| Formula | Symmetry | System | Method | Remark | Result |
|---|---|---|---|---|---|
| cubic TbB₆ | Pm3̄m, No. 221 | Tb-site La (La_Tb), 1/4 substitution | HSE06 | doubtful: the cells may be in different spin or electronic states, so their differences needn't come from the stated change | DOS within ~0.4 eV of EF 0.118 states/eV per atom; spin polarisation of the electronic states near the Fermi level -8.23 %; cell spin magnetic moment 18.18 μ_B; largest local magnetic moment (spin contribution) 6.021 μ_B |
| WIr7 | Fm-3m | neutral Ir vacancy (next to 10 Ir and 2 W), 32-atom cell | OFR2 | - | DOS within ~0.4 eV of EF 0.785 states/eV per atom |